{"compound": "ScGe₂", "space_group": "No. 63", "method": "r2SCAN+SOC", "remark": "not checked against measurements", "Sharvin conductance per unit area through the (111) plane [×10¹⁵ S/m²]": 0.622, "⟨G/A⟩ in the ballistic limit, averaged over all plane normals [×10¹⁵ S/m²]": 0.581}
{"compound": "reactant-side complex (gas-phase ligand exchange, MoCl₄ + SiH₃N(CH₃)₂ → Mo(N(CH₃)₂)Cl₃ + SiH₃Cl)", "system": "triplet multiplicity", "method": "ωB97X-D3(BJ)", "Mo-Cl bond length (bond that breaks during the reaction) [Å]": 2.26, "Mo–Cl Mayer BO (bond cleaved in the reaction)": 1.03, "Si-N bond length (bond that breaks during the reaction) [Å]": 1.80, "Si–N Mayer BO (bond cleaved in the reaction)": 0.82, "separation of the molybdenum and nitrogen atoms between which the reaction forms a bond [Å]": 2.32, "bond order (Mayer) of the Mo–N bond formed on going from reactants to products": 0.35}
{"compound": "amorphous InGaZnO4 (cooled at 270 K/ps)", "system": "In atom (neighbours O at 2.07, 2.07, 2.07, 2.18 and 2.25 Å; nearest metal Ga at 2.96 Å; 6.23 Å from the defect) at an O vacancy holding one H (charge 0; as H on metal; the missing O was bonded to 2 In and 2 Zn; nearest metals Zn at 1.7 Å, Zn at 1.7 Å, In at 2.7 Å, Ga at 3.0 Å and In at 3.2 Å)", "method": "HSE06 on r2SCAN geometries", "remark": "a learned potential made the glass; the structure isn't a minimum in HSE06; it may ionize in a larger cell; this form is never the stable one in HSE06", "integrated s spin density within the atom's PAW sphere [electrons]": 0.003, "l = 1 projected spin population in the atom's PAW augmentation sphere [electrons]": 0.001, "on-site d spin population (PAW sphere) [electrons]": 0.001}
{"compound": "Al(CH₃)_ads on ruthenium (10-11)", "method": "RPBE//rev-vdW-DF2", "remark": "the same calculation in rev-vdW-DF2 missed its lab check", "formation energy (reference species: Al(s), CH₄(g), H₂(g)) [eV]": -1.08}
{"compound": "V_O in a-In-Ga-Zn-O (In:Ga:Zn = 1:3:6)", "system": "mean over O sites coordinated by 1 Ga and 3 Zn", "method": "r2SCAN", "remark": "a learned potential made the glass; not checked against measurements", "energy relative to the average O site, charge +2 [eV]": 0.04}
{"compound": "wurtzite GaN doped with Ti (18.8% of cation sites), charge-compensated by cation vacancies (6.25% of cation sites)", "system": "stress-free, one Ga₃₆Ti₉N₄₈ SQS, most favourable unconstrained ferroelectric reversal path identified in a cell of 48 f.u.", "method": "r2SCAN+rVV10", "volume per cation site (TS) [Å³]": 23.27, "axial ratio c/a at the transition state": 1.612, "calculated VBM–CBM gap (at the transition state) [eV]": 2.0}
{"compound": "gas-phase dissociative ionization e⁻ + MoCl3(NMe2) → MoCl3⁺ + NMe2 + 2 e⁻", "method": "B2GP-PLYP-D3(BJ)//ωB97X-D3(BJ)", "remark": "not checked against measurements", "0 K thermochemical threshold energy [eV]": 11.94}
{"compound": "amorphous In₂O₃ (a-In₂O₃)", "system": "O atom (bonded to 3 In at 2.10 to 2.16 Å), sample 3, generated by quenching, no defect introduced", "method": "r2SCAN with semicore states", "remark": "such values missed their lab check; a learned potential made the glass", "oxygen-17 quadrupolar coupling C_Q [MHz]": 4.00}
{"compound": "strontium–technetium neutral-atom pair in isolation", "system": "lowest electronic state found, relative to the separated-atom limit", "method": "scalar-relativistic CCSD(T)", "remark": "not checked against measurements", "interaction energy at a separation of 1 Å [eV]": 194.4, "interaction energy at a separation of 1.1 Å [eV]": 122.4, "interaction energy at a separation of 1.2 Å [eV]": 77.84, "interaction energy at a separation of 1.3 Å [eV]": 49.77, "interaction energy at a separation of 1.4 Å [eV]": 31.43, "interaction energy at a separation of 1.5 Å [eV]": 19.61}
{"compound": "dimer-reconstructed Si(100)-(2×1) surface with each dimer atom capped by one Cl", "system": "etch step (*Si)2(*SiCl)Si• + SF4(g) → (*Si)2(*SiCl)SiF + SF3(g) (the dangling bond taking F from SF4), 1.18 nm^2 surface supercell", "method": "r2SCAN+rVV10", "silicon-fluorine distance in the transition-state geometry, for the bond that forms [Å]": 2.17, "F-S separation at the saddle point (bond broken in the reaction) [Å]": 1.88, "lower bound on the magnitude of the transition-state imaginary frequency [cm⁻¹]": 195}
{"compound": "gas-phase reaction AlH2(hfac) → Al(hfac) + H2", "system": "hfac: hexafluoroacetylacetonate", "method": "r2SCAN-D4//PBE0-D3(BJ)", "remark": "not checked against measurements", "enthalpy of reaction at 298 K [kJ mol⁻¹]": 146.9}
{"compound": "atomic Cl adsorbed on Mo(110) precovered with 7.1 N per nm²", "system": "1.12 nm² cell", "method": "r2SCAN+rVV10//rev-vdW-DF2", "remark": "the same calculation in rev-vdW-DF2 missed its lab check on clean surfaces; the layer rearranges into a higher form than its reference, and a lower one may exist", "Ead (negative = bound) [eV]": -3.86, "ΔE_ads relative to the clean surface (positive = weaker adsorption) [eV]": 0.71}